Simulation summary

| Compound | System | Method | Remark | Electron collisional ionisation rate coefficient in a Maxwellian plasma with kT_e = 2 eV [m³/s] | Electron collisional ionisation rate coefficient in a Maxwellian plasma with kT_e = 3 eV [m³/s] | Electron collisional ionisation rate coefficient in a Maxwellian plasma with kT_e = 5 eV [m³/s] | Electron collisional ionisation rate coefficient in a Maxwellian plasma with kT_e = 10 eV [m³/s] |
|---|---|---|---|---|---|---|---|
| gaseous AsO2Cl | name: chlorodioxoarsenic | binary-encounter-Bethe (BEB) theory on G0W0 levels//ωB97X-D3(BJ) | not checked against measurements | 8.5e-17 | 1e-15 | 8.6e-15 | 5.3e-14 |